Simulation summary

Q: What does r²SCAN give for ThVO4Cl (C2/m)?
A: The average Bader volume of Th is 17.7 Å³, the average Bader volume of V is 7.6 Å³, the average Bader volume of O is 16.2 Å³ and the average Bader volume of Cl is 30.3 Å³.

Task: estimate the r2SCAN+rVV10 result for C8H12CdCl2N6O6 (P-1).
Answer: electron effective mass along a direction 17° from [101] 21 m_e and electron effective mass along a direction 7° from [10−1] 22 m_e

Task: estimate the r²SCAN result for Sc5InGa2 (I4/mcm).
Answer: Sc 3d partial density of states at the Fermi level per eV per Sc atom 0.73, In 5s partial density of states at the Fermi level per eV per In atom 0.005, In 5p partial density of states at the Fermi level per eV per In atom 0.082, Ga 4s partial density of states at the Fermi level per eV per Ga atom 0.016 and Ga 4p partial density of states at the Fermi level per eV per Ga atom 0.19

Task: estimate the r2SCAN+rVV10 result for Pa2SnS6 (C2/c).
Answer: computed direct band gap with SOC 1.40 eV